The recoil ejection of F from the surface of HfO2(-111) (monoclinic, fluorinated, 18.3 F/nm²) (single trajectory, F bonded to 2 Hf atoms of the slab and 0.78 Å lower than the highest atom, given 8.674 eV of kinetic energy along the outward normal, 1.31 nm² supercell, T = 0 K) was studied in r2SCAN molecular dynamics, where its restoring force on F at 5.89 fs equals 3.79 eV/Å, its restoring force on F at 12.54 fs equals 3.54 eV/Å, its restoring force on F at 19.02 fs equals 2.76 eV/Å, its restoring force on F at 28.17 fs equals 1.85 eV/Å, its restoring force on F at 38.96 fs equals 0.97 eV/Å and its restoring force on F at 51.13 fs equals 0.58 eV/Å.
Within r2SCAN molecular dynamics, the recoil ejection of F from the surface of Si(111), with one Cl on each top Si atom, then modified (Cl replaced by F: 5.2 per nm²) (kick along the outward normal to the F atom, which has 1 F-Si bond to the surface and lies 0.45 Å below the highest atom, 1.15 nm² cell at 0 K, one trajectory after a recoil of 6.719 eV) is found to have a restoring force on F at 6.86 fs of 4.20 eV/Å, a restoring force on F at 15.32 fs of 3.08 eV/Å, a restoring force on F at 24.36 fs of 2.26 eV/Å, a restoring force on F at 38.51 fs of 1.01 eV/Å and a restoring force on F at 56.6 fs of 0.40 eV/Å.